Compound & Functional & Remark & n-type SBH [eV] & p-type SBH [eV] \\
\hline
ML WS2 on an Ir(100) electrode & r2SCAN+rVV10 with HSE06 band edges & this method failed a lab check: a barrier's change between two contacts, against spectra & 0.935 & 1.132 \\
monolayer ZrS2 on Mg(0001) & r2SCAN+rVV10 with HSE06 band edges & this method failed a lab check: a barrier's change between two contacts, against spectra & 0.339 & 1.647 \\
ThTe(110) [Pm-3m] on a Si2N2O(110) [Cmc21] substrate & r2SCAN+rVV10 with HSE06 band edges & this method failed a lab check: a barrier's change between two metals on one substrate & 3.92 & 2.73 \\
NbS/GaAs(110) Schottky junction & r2SCAN with HSE06 band edges & this method failed its lab check & 1.15 & 0.08 \\
MgAg(111) [Pm-3m] on a Sr2NBr(0001) [R-3m] substrate & r2SCAN+rVV10 with HSE06 band edges & this method failed a lab check: a barrier's change between two metals on one substrate & 0.91 & 1.97 \\
MoO2(101) [P42/mnm] on a CdZnTe2(100) [P-4m2] [zincblende (110)] substrate & r2SCAN+rVV10 with HSE06 band edges & this method failed a lab check: a barrier's change between two metals on one substrate & 0.82 & 0.70 \\
HfNi2Si2/AlGaN2(000-1) Schottky junction & r2SCAN with HSE06 band edges & this method failed its lab check & 1.20 & 2.98 \\
ScNi2/AlGaN2(0001) Schottky junction & r2SCAN with HSE06 band edges & this method failed its lab check & 0.59 & 3.59 \\